Computed values

At the r2SCAN level, a Ga dangling bond (backed by three N) after O addition, near the interface of Si3N4 on the polar faces of GaN (0.6 Å inside GaN from interface 1, Si3N4/GaN on the (0001) Ga face) (remark: one site in one model; the site was built around H, so may be tight; a lower structure may be missing; the passivant also bonds to other atoms; the defect moves or rebonds away from this site; not checked against measurements) shows a passivation reaction energy (negative if exothermic) exchanging atoms with O2 molecules (Fermi level at mid-gap of GaN) of -3.42 eV and a passivation reaction energy (negative if exothermic) from H2O, releasing H2 (Fermi level at mid-gap of GaN) of -0.94 eV.